First-principles data

DFT (r2SCAN) predicts that LaOsGeSi [#11] has a nearest neighbours (Os–Si) of 2.39 Å, a nearest neighbours (Os–Ge) of 2.46 Å and a nearest neighbours (La–Si) of 3.02 Å.

DFT (r2SCAN) gives Zr2Ni2AlSb [I-42d] a calculated band gap of 0.7 eV.